{"formula": "Tm₂Al₃", "sg": "Fdd2", "xc": "DFT (r2SCAN)", "bulk modulus [GPa]": 79}